Computed values

Fe3RuS8 (P2/m), temperature: 300 by Boltzmann equation in r2SCAN+rVV10 => isotropically averaged lattice contribution to the thermal conductivity at 300 K (vdW-corrected r2SCAN) 37.0 W m⁻¹ K⁻¹, lowest directional κL at 300 K (r2SCAN, phonon BTE) 34.04 W m⁻¹ K⁻¹, lattice thermal conductivity anisotropy ratio κ_max/κ_min at 300 K (BTE, r2SCAN) 1.19, mean ratio of phonon line width to phonon frequency at 300 K (DFT-BTE, r2SCAN) 0.20 %, coherence fraction κC/(κP + κC) at 300 K from r2SCAN BTE calculations 0.00 %